Computed values

1. adsorbate-free Mo(110), F atom (bonded to 3 Mo of the surface; one of 4 alike) of reacted SF4 (split into S (on Mo) and 4 × F (on Mo)), adsorbed at an areal density of 0.89/nm²: r2SCAN+rVV10 (remark: other products may be lower) shortest bond length F-Mo (to the surface) 2.11 Å, longest bond length F-Mo (to the surface) 2.33 Å, height above the adsorbate-free surface's top heavy atom 1.5 Å